Calculated properties

RPBE//r2SCAN+rVV10 predicts that the reaction O(surface) + 2 HCl(g) → 2 Cl(surface) + H2O(g) on clean rutile SnO2(110) surface after O → 2 Cl exchange at 2.3 O sites per nm² (1.29 nm² cell) (remark: not checked against measurements; sensitive to the slab's thickness) has a mean reaction energy (from zero up to this coverage) of -1.31 eV and a mean reaction energy (from 1.6 per nm² up to this coverage) of -1.28 eV.